Relaxed structures from a DFT study of these cases:
- an O vacancy with added 2 H near the interface of Hf0.5Zr0.5O2/SiO2 on Si(001)
- an O vacancy near the interface of Hf0.5Zr0.5O2/SiO2 on Si(001)

They can include metastable forms and reference structures, such as a clean host or a free molecule. Learned potentials proposed many of the starting structures, and made any amorphous part.

A periodic cell (H6Hf17O129Si122Zr16, charge +3, net moment 1 μB), relaxed in r2SCAN:
290
Lattice="10.8885 0 0 0 10.8885 0 1.0861 -0.355 38.0228" pbc="T T T"
O 2.864 2.73 0.101
O 8.333 8.104 0.181
Si 4.037 3.858 0.295
Si 9.464 9.27 0.296
Si 1.607 1.73 0.406
Si 2.012 7.05 0.413
Si 4.113 9.379 0.418
Si 7.218 6.966 0.509
Si 7.518 1.796 0.58
Si 9.189 3.571 0.602
Si 2.836 0.047 1.61
Si 0.246 8.146 1.567
Si 8.479 0.016 1.734
Si 5.676 2.775 1.656
Si 3.034 5.454 1.742
Si 5.641 8.187 1.747
Si 0.112 2.756 1.846
Si 8.323 5.376 1.803
Si 4.274 1.371 2.977
Si 9.79 6.784 3.009
Si 1.54 9.532 3.005
Si 1.563 4.144 3.079
Si 4.354 6.796 3.137
Si 7.035 9.561 3.058
Si 9.794 1.291 3.196
Si 6.934 4.096 3.158
Si 5.628 0.018 4.391
Si 2.932 2.725 4.386
Si 8.354 2.699 4.444
Si 2.918 8.182 4.392
Si 8.406 8.153 4.381
Si 0.216 5.477 4.452
Si 5.653 5.454 4.542
Si 0.261 10.829 4.502
Si 1.61 1.359 5.798
Si 6.984 1.354 5.782
Si 4.258 4.067 5.807
Si 9.733 4.08 5.782
Si 1.573 6.836 5.785
Si 7.061 6.822 5.814
Si 4.286 9.533 5.77
Si 9.739 9.485 5.8
Si 8.362 -0.014 7.114
Si 0.213 2.713 7.138
Si 2.912 5.456 7.136
Si 5.661 8.176 7.143
Si 2.951 0.001 7.174
Si 5.639 2.713 7.15
Si 8.394 5.435 7.177
Si 0.209 8.147 7.173
Si 9.718 1.341 8.48
Si 4.313 1.361 8.535
Si 1.564 4.097 8.49
Si 7.002 4.063 8.51
Si 4.289 6.793 8.494
Si 9.748 6.792 8.545
Si 1.569 9.514 8.517
Si 7.025 9.538 8.499
Si 11.055 -0.031 9.848
Si 2.943 2.762 9.845
Si 5.688 -0.001 9.879
Si 8.352 2.679 9.863
Si 5.636 5.426 9.863
Si 11.106 5.419 9.889
Si 2.947 8.155 9.872
Si 8.37 8.178 9.869
Si 1.556 1.368 11.105
Si 9.705 4.049 11.199
Si 1.583 6.79 11.235
Si 6.981 6.819 11.189
Si 4.344 9.512 11.213
Si 7.026 1.328 11.293
Si 4.3 4.082 11.274
Si 9.701 9.525 11.278
Si 2.955 0.058 12.428
Si 11.069 2.638 12.496
Si 8.343 5.462 12.505
Si 5.659 2.696 12.642
Si 2.955 5.478 12.633
Si 5.678 8.149 12.635
Si 11.1 8.149 12.583
Si 8.325 -0.059 12.721
Si 1.54 4.023 13.801
Si 1.656 9.565 13.771
Si 4.283 1.281 13.949
Si 7.012 4.138 13.926
Si 9.705 6.779 13.905
Si 9.77 1.297 13.984
Si 4.263 6.875 14.059
Si 6.989 9.448 14.163
Si 2.629 2.449 15.117
Si 8.687 3.025 15.118
Si 10.899 5.182 15.1
Si 0.548 0.127 15.206
Si 3.292 8.722 15.216
Si 5.864 5.702 15.299
Si 5.089 10.364 15.257
Si 8.205 7.784 15.431
O 1.554 1.336 15.643
O 9.79 4.098 15.748
O 7.039 6.706 15.857
H 0.725 5.86 16.21
O 7.922 2.358 16.423
O 3.064 3.115 16.552
H 5.353 -0.104 16.667
O 5.137 5.155 16.677
O 2.52 8.55 16.702
O 11.257 10.217 16.651
O 8.963 8.061 16.897
Si 1.365 9.3 17.555
Si 7.703 2.697 17.949
Si 2.447 3.293 18.021
O 0.928 3.931 17.984
Si 5.148 4.575 18.155
O 9.985 5.919 18.178
Si 9.809 7.529 18.154
O 6.279 3.398 18.291
O 11.261 8.224 18.286
O 8.986 3.549 18.535
Si 10.404 4.423 18.613
O 3.661 4.176 18.708
O 2.137 10.157 18.723
O 7.581 1.307 18.764
O 2.322 1.917 18.849
O 5.742 5.656 19.246
Si 1.931 0.583 19.643
O 8.972 7.896 19.56
O 11.185 0.583 19.938
H 8.134 4.277 19.956
O 6.375 10.146 19.971
Si 7.277 0.579 20.129
O 10.665 4.399 20.224
Si 6.272 5.335 20.724
O 8.688 0.226 20.826
O 7.796 4.631 20.81
Si 10.24 0.001 21.069
O 2.724 0.575 21.062
Si 9.169 8.124 21.127
H 6.097 2.332 21.157
O 6.676 1.575 21.343
Hf 5.921 8.843 21.36
O 10.371 9.233 21.364
O 5.281 4.25 21.463
O 6.407 6.749 21.476
O 3.253 5.889 21.716
O 4.067 8.377 21.921
Zr 10.031 4.689 22.004
O 9.417 6.772 22.013
O 7.887 8.694 22.001
O 1.48 7.838 22.242
O 2.857 3.247 22.28
Si 3.88 4.49 22.256
Si 2.96 7.308 22.443
O 10.71 0.438 22.535
O 5.517 10.35 22.621
Hf 3.139 1.168 22.922
O 11.53 5.075 23.175
Zr 0.694 9.352 23.348
Zr 7.677 6.833 23.404
O 4.958 2.05 23.517
O 2.513 10.069 23.477
Hf 6.565 0.952 23.643
O 1.537 1.889 23.838
O 6.557 5.182 23.768
O 8.397 2.049 23.869
O 3.882 4.743 23.894
O 8.966 5.015 23.932
O 5.926 7.757 24.018
O 3.352 7.331 24.099
Hf 10.416 1.658 24.246
Zr 4.457 9.345 24.222
Hf 1.921 3.898 24.299
O 11.522 7.9 24.791
O 8.828 7.55 24.88
O 10.705 10.65 24.886
Zr 7.532 3.735 24.99
Hf 5.091 6.06 24.999
Zr 10.494 6.069 24.951
O 6.282 10.26 24.96
O 3.784 0.503 25.147
O 11.017 3.323 25.349
O 6.603 1.791 25.555
O 1.492 5.569 25.597
O 5.651 4.163 25.843
O 2.763 3.097 25.974
Zr 4.638 2.344 26.098
Hf 2.236 7.417 26.113
O 3.785 8.859 26.128
O 6.786 6.331 26.308
O 3.866 6.141 26.573
O 8.658 9.774 26.626
O 9.836 6.055 26.767
O 1.482 0.878 26.929
O 8.053 3.797 26.882
Hf 8.341 7.644 26.924
Hf 10.541 10.498 26.933
Zr 6.813 10.616 26.89
O 9.945 1.566 26.954
O 1.293 9.187 26.972
Zr 3.035 10.541 27.021
Hf 0.991 2.813 27.295
O 4.856 0.728 27.46
O 6.561 8.764 27.666
Zr 6.534 4.922 27.873
O 5.068 3.322 28.102
O 7.407 1.113 28.237
O 1.984 6.997 28.151
O 9.956 7.975 28.214
O 10.427 3.986 28.293
Hf 8.919 2.546 28.441
O 2.367 3.81 28.404
Zr 3.34 5.584 28.598
O 8.008 6.201 28.599
Hf 9.943 5.896 28.949
O 5.263 6.314 28.926
O 2.78 9.795 28.996
O 10.619 10.427 28.972
Zr 0.833 8.573 29.132
Zr 5.723 1.785 29.329
O 0.954 1.943 29.387
O 7.33 3.5 29.423
Hf 5.817 8.269 29.516
O 5.522 10.467 29.778
O 3.796 1.521 29.924
O 11.156 6.934 30.223
O 9.303 1.953 30.323
Hf 2.411 2.974 30.319
O 3.027 5.077 30.467
O 7.416 8.144 30.495
Hf 3.694 10.388 30.627
Zr 10.921 0.564 30.722
O 9.56 4.754 30.819
O 4.423 8.457 30.942
O 11.749 9.407 31.021
O 5.84 2.61 31.299
Zr 7.936 3.313 31.506
O 2.019 0.911 31.653
O 1.056 3.731 31.686
Si 10.594 4.547 32.05
O 7.086 5.013 32.14
Si 7.745 8.413 32.062
O 3.485 3.352 32.199
O 9.207 7.849 32.309
Hf 11.196 7.896 32.312
O 7.519 9.98 32.344
O 9.898 0.207 32.396
O 2.422 7.238 32.358
Si 4.859 2.627 32.616
Zr 2.542 5.2 32.608
O 7.769 1.729 32.658
O 11.25 5.837 32.744
O 3.235 9.861 32.741
O 4.335 1.104 32.913
O 6.517 7.644 32.89
Si 8.401 0.29 33.014
Si 2.8 0.509 33.065
O 9.758 3.615 33.117
O 4.748 5.981 33.053
Hf 4.077 7.976 33.095
Si 6.397 5.981 33.212
O 5.469 3.347 33.933
O 11.2 8.779 34.053
O 1.961 0.804 34.365
O 2.461 5.239 34.538
O 8.222 0.096 34.616
O 7.214 5.846 34.6
Si 9.993 3.452 34.805
O 3.422 7.647 34.916
O 11.524 2.896 35.1
O 8.785 2.523 35.291
O 9.663 4.934 35.336
O 9.269 7.488 35.321
O 3.497 2.572 35.366
Si 1.972 1.976 35.515
Si 5.122 2.833 35.478
Si 10.751 8.179 35.489
O 6.198 1.599 35.606
Si 8.512 6.075 35.577
Si 2.448 6.492 35.579
Si 7.807 1.268 35.659
O 11.826 7.012 35.805
O 5.443 3.846 36.705
O 10.815 9.256 36.716
O 1.881 1.282 36.965
O 2.866 5.904 37.019
O 8.182 0.804 37.138
O 7.892 5.99 37.064
H 5.845 9.586 37.221
H 10.737 3.62 37.278
O 4.113 7.888 37.964

A periodic cell (H6Hf17O129Si122Zr16, charge +3, net moment 1 μB), relaxed in r2SCAN:
290
Lattice="10.8885 0 0 0 10.8885 0 1.0861 -0.355 38.0228" pbc="T T T"
O 2.86 2.715 0.132
O 8.338 8.09 0.21
Si 4.036 3.842 0.28
Si 9.468 9.258 0.274
Si 1.598 1.716 0.398
Si 2.018 7.038 0.383
Si 4.125 9.371 0.419
Si 7.218 6.951 0.504
Si 7.52 1.784 0.562
Si 9.196 3.562 0.6
Si 2.84 0.036 1.617
Si 0.256 8.134 1.563
Si 8.486 0.005 1.73
Si 5.683 2.763 1.66
Si 3.037 5.443 1.735
Si 8.328 5.362 1.81
Si 5.649 8.177 1.758
Si 0.113 2.744 1.855
Si 4.284 1.358 2.979
Si 9.802 6.772 3.006
Si 1.548 9.516 3.007
Si 1.574 4.13 3.075
Si 4.358 6.781 3.135
Si 7.049 9.549 3.059
Si 9.798 1.275 3.199
Si 6.94 4.081 3.165
Si 5.643 0.007 4.402
Si 2.945 2.713 4.399
Si 8.421 8.141 4.393
Si 2.929 8.169 4.405
Si 8.364 2.685 4.46
Si 0.228 5.463 4.46
Si 0.271 10.815 4.511
Si 5.659 5.442 4.552
Si 1.622 1.344 5.806
Si 7 1.337 5.798
Si 4.271 4.054 5.82
Si 9.75 4.064 5.793
Si 1.588 6.817 5.796
Si 7.074 6.807 5.821
Si 4.303 9.518 5.779
Si 9.756 9.47 5.814
Si 8.381 -0.031 7.141
Si 2.969 -0.013 7.189
Si 0.23 2.699 7.161
Si 5.658 2.702 7.169
Si 2.927 5.442 7.163
Si 8.409 5.42 7.194
Si 0.229 8.131 7.193
Si 5.679 8.163 7.165
Si 4.334 1.348 8.548
Si 9.738 1.327 8.505
Si 7.024 4.047 8.531
Si 1.58 4.082 8.518
Si 4.313 6.777 8.516
Si 1.593 9.498 8.532
Si 7.048 9.517 8.527
Si 9.769 6.774 8.561
Si 11.078 -0.05 9.874
Si 5.716 -0.004 9.903
Si 2.97 2.747 9.872
Si 8.375 2.668 9.9
Si 5.665 5.411 9.895
Si 11.117 5.404 9.924
Si 2.973 8.143 9.898
Si 8.396 8.148 9.904
Si 1.582 1.35 11.123
Si 9.718 4.037 11.248
Si 7.02 6.782 11.236
Si 4.38 9.504 11.228
Si 7.053 1.318 11.331
Si 4.333 4.062 11.303
Si 1.604 6.777 11.255
Si 9.728 9.501 11.305
Si 2.985 0.044 12.45
Si 11.101 2.621 12.523
Si 8.353 5.421 12.606
Si 2.982 5.465 12.647
Si 11.125 8.126 12.622
Si 5.731 8.155 12.649
Si 5.694 2.69 12.698
Si 8.359 -0.079 12.752
Si 1.572 4.008 13.818
Si 1.692 9.549 13.787
Si 4.312 1.261 13.974
Si 9.816 1.268 14.005
Si 9.745 6.756 13.968
Si 4.306 6.881 14.03
Si 7.021 4.095 14.063
Si 7.042 9.428 14.209
Si 2.666 2.447 15.145
Si 0.6 0.106 15.242
Si 8.734 2.943 15.217
Si 10.939 5.143 15.15
Si 3.335 8.697 15.217
Si 5.127 10.346 15.279
Si 5.856 5.749 15.358
Si 8.272 7.77 15.522
O 1.588 1.333 15.656
O 9.832 4.053 15.776
O 7.076 6.711 15.889
H 0.778 5.805 16.258
O 8.112 2.187 16.547
O 3.096 3.145 16.555
H 5.38 -0.12 16.689
O 4.995 5.41 16.718
O 2.566 8.483 16.683
O 11.339 10.186 16.676
O 9.02 8.018 16.992
Si 1.457 9.266 17.576
O 6.359 3.605 17.932
Si 7.712 2.743 17.989
O 0.974 3.878 18.046
Si 2.513 3.285 18.052
Si 5.165 4.684 18.136
O 10.073 5.894 18.244
Si 9.898 7.506 18.255
O 11.354 8.209 18.322
O 9.023 3.539 18.597
O 3.718 4.19 18.716
Si 10.462 4.391 18.708
O 2.301 10.122 18.683
O 2.473 1.876 18.824
O 7.254 1.552 18.978
O 5.804 5.659 19.284
Si 2.135 0.536 19.64
O 9.129 7.886 19.677
O 8.898 -0.161 19.934
Si 7.381 0.393 20.045
O 11.428 0.524 19.998
H 8.178 4.313 20.04
O 6.293 10.111 19.96
O 10.724 4.345 20.301
Si 6.302 5.359 20.782
Si 10.196 0.056 20.857
O 7.831 4.66 20.89
O 2.952 0.527 21.031
Si 9.21 8.219 21.24
Hf 5.884 8.873 21.431
O 5.289 4.307 21.501
O 6.458 6.804 21.483
O 7.334 1.071 21.607
O 10.366 9.406 21.552
O 3.193 5.848 21.678
H 8.261 1.361 21.822
O 4.049 8.311 21.843
O 7.874 8.812 22.017
O 9.921 1.01 22.099
Zr 10.091 4.646 22.1
O 2.865 3.205 22.243
Si 3.864 4.475 22.24
O 9.456 6.905 22.165
O 1.464 7.828 22.175
Si 2.93 7.272 22.397
O 5.314 10.441 22.654
Hf 3.205 1.139 22.911
O 0.675 5.297 23.207
Zr 7.69 6.876 23.43
Zr 0.725 9.255 23.407
O 2.527 10.024 23.455
O 4.963 2.102 23.604
Hf 6.53 0.939 23.7
O 1.508 1.744 23.723
O 6.548 5.227 23.756
Hf 10.333 1.842 23.935
O 8.277 2.207 23.866
O 3.822 4.741 23.869
O 8.951 5.048 23.962
O 5.882 7.787 23.978
O 3.324 7.325 24.067
Hf 1.782 3.843 24.163
Zr 4.424 9.332 24.255
O 10.649 -0.19 24.643
O 11.528 7.867 24.81
Hf 5.042 6.042 24.944
O 8.816 7.586 24.924
Zr 7.497 3.78 24.996
Zr 10.472 6.059 24.994
O 6.293 10.215 24.95
O 3.799 0.45 25.119
O 10.961 3.316 25.308
O 6.597 1.748 25.625
O 1.449 5.535 25.663
O 5.607 4.16 25.808
O 2.706 3.059 25.87
Zr 4.586 2.36 26.034
Hf 2.229 7.367 26.124
O 3.764 8.849 26.14
O 6.754 6.334 26.286
O 3.863 6.128 26.558
O 8.655 9.816 26.614
O 9.773 6.049 26.801
Hf 10.551 10.569 26.762
Zr 6.819 -0.227 26.876
O 1.479 0.886 26.863
O 8.006 3.811 26.906
Hf 8.298 7.667 26.936
O 1.263 9.193 26.921
O 9.944 1.591 27.008
Zr 3.012 10.539 27.022
Hf 0.944 2.829 27.209
O 4.787 0.775 27.45
O 6.544 8.794 27.656
Zr 6.491 4.951 27.862
O 5.009 3.379 28.096
O 1.977 7.004 28.151
O 9.892 7.957 28.234
O 7.367 1.132 28.261
O 10.406 3.997 28.297
Hf 8.89 2.574 28.435
O 2.329 3.784 28.365
Zr 3.313 5.554 28.574
O 7.943 6.215 28.62
O 5.21 6.339 28.924
O 10.608 10.429 28.852
Hf 9.885 5.898 28.955
O 2.742 9.805 28.979
Zr 11.659 8.588 29.071
Zr 5.673 1.828 29.293
O 0.91 1.929 29.369
O 7.274 3.509 29.433
Hf 5.784 8.288 29.494
O 5.472 10.472 29.749
O 3.757 1.53 29.928
O 11.119 6.937 30.213
O 9.257 1.956 30.32
Hf 2.354 2.963 30.289
O 2.983 5.062 30.446
O 7.376 8.166 30.492
Zr 10.864 0.547 30.638
Hf 3.659 10.398 30.608
O 9.51 4.746 30.831
O 4.402 8.472 30.946
O 11.68 9.409 30.967
O 5.804 2.593 31.299
Zr 7.889 3.301 31.491
O 1.959 0.905 31.636
O 1.019 3.737 31.675
Si 10.555 4.543 32.048
Si 7.705 8.421 32.057
O 3.442 3.35 32.191
O 7.056 5.002 32.157
O 2.386 7.232 32.328
O 9.165 7.854 32.309
Hf 11.154 7.892 32.257
O 9.865 0.188 32.352
O 7.471 9.983 32.363
Si 4.81 2.613 32.599
Zr 2.5 5.196 32.574
O 7.748 1.733 32.677
O 11.209 5.84 32.737
O 3.171 9.854 32.728
O 4.276 1.096 32.907
O 6.483 7.642 32.889
Si 8.386 0.288 32.996
Si 2.737 0.502 33.041
O 4.715 5.978 33.048
O 9.745 3.608 33.133
Hf 4.039 7.977 33.057
Si 6.363 5.983 33.209
O 5.431 3.323 33.924
O 11.186 8.749 34.031
O 1.923 0.803 34.362
O 2.427 5.229 34.519
O 8.239 0.095 34.611
O 7.18 5.851 34.608
Si 9.975 3.452 34.804
O 3.39 7.649 34.898
O 11.502 2.895 35.132
O 8.774 2.528 35.322
O 9.247 7.485 35.334
O 3.48 2.551 35.393
O 9.639 4.93 35.351
Si 1.95 1.966 35.51
Si 5.106 2.809 35.461
Si 2.428 6.485 35.547
Si 10.739 8.161 35.464
Si 7.802 1.26 35.645
O 6.19 1.583 35.606
Si 8.486 6.071 35.568
O 11.808 7.001 35.823
O 5.433 3.819 36.7
O 10.802 9.241 36.703
O 1.868 1.269 36.971
O 2.869 5.904 36.995
O 8.166 0.79 37.136
O 7.878 5.987 37.07
H 5.861 9.584 37.23
H 10.764 3.635 37.293
O 4.129 7.878 37.972

A periodic cell (H6Hf17O129Si122Zr16, charge +3, net moment 1 μB), relaxed in r2SCAN:
290
Lattice="10.8885 0 0 0 10.8885 0 1.0861 -0.355 38.0228" pbc="T T T"
O 2.866 2.725 0.132
O 8.339 8.099 0.207
Si 4.04 3.854 0.285
Si 9.471 9.265 0.278
Si 1.605 1.726 0.403
Si 2.022 7.043 0.39
Si 4.127 9.376 0.412
Si 7.223 6.957 0.503
Si 7.526 1.793 0.564
Si 9.202 3.57 0.595
Si 2.846 0.043 1.61
Si 0.259 8.143 1.562
Si 8.49 0.015 1.729
Si 5.688 2.773 1.657
Si 3.042 5.452 1.74
Si 8.335 5.369 1.805
Si 5.651 8.184 1.751
Si 0.117 2.754 1.854
Si 4.288 1.367 2.971
Si 9.806 6.781 3
Si 1.552 9.526 3
Si 1.577 4.14 3.074
Si 4.364 6.792 3.133
Si 7.051 9.557 3.052
Si 9.802 1.285 3.196
Si 6.946 4.092 3.158
Si 5.646 0.016 4.393
Si 2.949 2.721 4.39
Si 2.932 8.18 4.398
Si 8.424 8.15 4.383
Si 8.367 2.696 4.452
Si 0.231 5.474 4.454
Si 5.666 5.45 4.545
Si 0.276 10.824 4.503
Si 7.002 1.348 5.785
Si 1.627 1.354 5.796
Si 4.277 4.062 5.809
Si 9.752 4.076 5.783
Si 1.59 6.829 5.786
Si 7.079 6.817 5.811
Si 4.305 9.529 5.769
Si 9.758 9.48 5.801
Si 8.383 -0.019 7.124
Si 0.234 2.71 7.146
Si 2.932 5.452 7.146
Si 5.681 8.173 7.15
Si 2.971 -0.002 7.179
Si 5.66 2.708 7.159
Si 8.414 5.431 7.183
Si 0.229 8.142 7.181
Si 9.74 1.339 8.484
Si 4.336 1.354 8.54
Si 1.587 4.092 8.497
Si 7.027 4.059 8.514
Si 4.314 6.789 8.498
Si 1.594 9.508 8.518
Si 7.048 9.531 8.506
Si 9.771 6.787 8.55
Si 5.714 -0.006 9.893
Si 11.08 -0.035 9.854
Si 8.377 2.679 9.877
Si 2.971 2.759 9.856
Si 5.664 5.422 9.874
Si 11.13 5.417 9.902
Si 2.973 8.152 9.882
Si 8.392 8.168 9.883
Si 1.587 1.358 11.105
Si 9.732 4.047 11.211
Si 1.614 6.787 11.242
Si 7.008 6.807 11.207
Si 4.375 9.501 11.224
Si 7.052 1.327 11.302
Si 4.333 4.077 11.283
Si 9.728 9.52 11.28
Si 2.988 0.056 12.439
Si 11.104 2.631 12.499
Si 8.369 5.453 12.537
Si 2.993 5.477 12.642
Si 11.13 8.15 12.589
Si 8.354 -0.064 12.726
Si 5.691 2.695 12.664
Si 5.706 8.138 12.657
Si 1.578 4.017 13.793
Si 1.691 9.562 13.773
Si 9.741 6.785 13.915
Si 4.31 1.28 13.963
Si 9.808 1.289 13.976
Si 7.044 4.124 13.964
Si 4.297 6.86 14.086
Si 7.019 9.448 14.17
Si 2.663 2.461 15.14
Si 8.734 3.001 15.143
Si 10.949 5.184 15.093
Si 0.584 0.129 15.211
Si 3.316 8.713 15.231
Si 5.902 5.692 15.35
Si 5.118 10.36 15.268
Si 8.247 7.798 15.448
O 1.583 1.342 15.64
O 9.846 4.09 15.703
O 7.082 6.717 15.843
H 0.797 5.855 16.189
O 8.025 2.314 16.449
O 3.107 3.14 16.555
O 11.281 10.209 16.638
H 5.391 -0.107 16.674
O 5.216 5.178 16.746
O 2.531 8.539 16.699
O 8.984 8.091 16.907
Si 1.379 9.296 17.563
Si 7.86 2.69 17.992
O 1.05 4.016 18.031
Si 2.534 3.32 18.051
O 10.017 5.914 18.08
Si 5.293 4.551 18.217
Si 9.825 7.514 18.161
O 6.415 3.375 18.255
O 11.271 8.231 18.29
O 9.205 3.461 18.481
Si 10.488 4.464 18.633
O 3.796 4.128 18.735
O 2.163 10.164 18.704
O 7.688 1.303 18.805
O 2.354 1.917 18.825
O 5.917 5.585 19.315
Si 1.945 0.593 19.627
O 8.988 7.825 19.569
O 11.193 0.581 19.896
O 6.409 10.17 19.982
Si 7.316 0.6 20.166
O 10.738 4.585 20.233
Si 6.389 5.294 20.835
O 8.712 0.247 20.9
Si 10.269 -0.021 21.04
O 2.729 0.572 21.044
Si 9.184 8.1 21.136
H 6.154 2.382 21.187
O 7.859 4.709 21.19
O 10.386 9.213 21.304
O 6.668 1.576 21.367
Hf 5.922 8.851 21.352
O 5.293 4.227 21.481
O 6.331 6.777 21.507
O 3.255 5.879 21.701
Zr 9.821 4.64 21.906
O 4.069 8.379 21.944
O 7.884 8.682 21.974
O 9.476 6.803 22.078
O 2.848 3.244 22.244
Si 3.884 4.479 22.244
O 1.488 7.836 22.216
Si 2.961 7.292 22.429
O 10.804 0.36 22.5
H 10.232 2.782 22.471
O 5.476 10.352 22.629
Hf 3.126 1.181 22.906
O 11.384 5.022 23.191
Zr 0.707 9.342 23.317
Zr 7.631 6.764 23.354
O 4.924 2.056 23.536
O 2.526 10.062 23.464
Hf 6.525 0.949 23.668
O 1.531 1.897 23.804
O 6.486 5.16 23.807
O 8.339 2.021 23.907
O 3.838 4.735 23.886
O 8.889 4.985 23.958
O 5.894 7.735 24.047
Hf 10.393 1.657 24.132
O 3.323 7.311 24.092
Hf 1.858 3.921 24.241
Zr 4.448 9.303 24.204
O 8.75 7.53 24.848
O 11.484 7.911 24.769
O 10.667 -0.212 24.864
Zr 10.443 6.083 24.868
Zr 7.491 3.72 25.007
Hf 5.046 6.045 25.01
O 6.253 10.236 24.96
O 3.759 0.487 25.151
O 10.975 3.248 25.323
O 6.544 1.77 25.584
O 1.427 5.561 25.565
O 2.711 3.102 25.946
O 5.605 4.151 25.874
Zr 4.578 2.35 26.107
Hf 2.177 7.393 26.099
O 3.738 8.839 26.094
O 6.727 6.321 26.338
O 3.801 6.124 26.576
O 8.626 9.768 26.616
O 9.794 6.053 26.72
O 1.471 0.865 26.938
O 8.007 3.778 26.904
Hf 8.306 7.622 26.887
Hf 10.51 10.496 26.904
Zr 6.788 10.616 26.886
O 9.932 1.549 27.033
O 1.262 9.176 26.96
Zr 3.009 10.521 27.002
Hf 0.943 2.799 27.247
O 4.799 0.726 27.473
O 6.521 8.767 27.664
Zr 6.492 4.911 27.888
O 5.013 3.316 28.126
O 1.909 6.958 28.136
O 7.367 1.109 28.247
O 9.925 7.96 28.189
O 10.398 3.979 28.279
O 2.318 3.785 28.396
Hf 8.888 2.548 28.456
Zr 3.289 5.561 28.582
O 7.983 6.183 28.597
Hf 9.919 5.895 28.906
O 5.212 6.308 28.928
O 2.764 9.752 28.978
O 10.594 10.402 28.963
Zr 11.684 8.564 29.111
Zr 5.683 1.772 29.331
O 0.911 1.925 29.41
O 7.281 3.486 29.444
Hf 5.784 8.259 29.506
O 5.478 10.451 29.784
O 3.757 1.499 29.944
O 11.103 6.939 30.224
O 9.26 1.937 30.341
Hf 2.372 2.956 30.309
O 2.98 5.067 30.463
O 7.382 8.137 30.495
Hf 3.645 10.364 30.616
Zr 10.888 0.546 30.707
O 9.531 4.732 30.813
O 4.398 8.44 30.952
O 11.747 9.396 31.011
O 5.814 2.582 31.314
Zr 7.905 3.296 31.503
O 1.985 0.895 31.669
O 1.032 3.72 31.695
Si 10.565 4.536 32.038
Si 7.712 8.413 32.058
O 3.46 3.346 32.199
O 7.069 5.001 32.155
O 9.176 7.86 32.32
Hf 11.166 7.883 32.281
O 9.87 0.18 32.396
O 2.394 7.224 32.353
O 7.477 9.978 32.351
Si 4.827 2.614 32.619
Zr 2.508 5.188 32.589
O 7.753 1.727 32.688
O 11.217 5.829 32.736
O 3.214 9.85 32.749
O 6.492 7.636 32.895
Si 8.377 0.278 33.012
O 4.302 1.104 32.955
Si 2.773 0.494 33.07
O 9.743 3.606 33.125
O 4.727 5.968 33.059
Hf 4.055 7.964 33.075
Si 6.375 5.975 33.213
O 5.445 3.339 33.938
O 11.2 8.749 34.046
O 1.944 0.788 34.383
O 2.431 5.224 34.533
O 8.209 0.08 34.622
O 7.193 5.844 34.61
Si 9.979 3.444 34.798
O 3.403 7.64 34.913
O 11.507 2.886 35.12
O 8.78 2.514 35.311
O 9.647 4.92 35.348
O 9.26 7.479 35.337
O 3.483 2.564 35.397
Si 1.957 1.967 35.516
Si 5.109 2.823 35.472
Si 10.749 8.16 35.476
O 6.188 1.595 35.622
Si 8.498 6.066 35.57
Si 2.435 6.48 35.561
Si 7.797 1.259 35.652
O 11.817 7 35.837
O 5.435 3.837 36.706
O 10.807 9.247 36.707
O 1.871 1.279 36.979
O 2.874 5.897 37.008
O 8.169 0.793 37.14
O 7.888 5.984 37.07
H 5.86 9.586 37.22
H 10.771 3.638 37.286
O 4.129 7.883 37.969
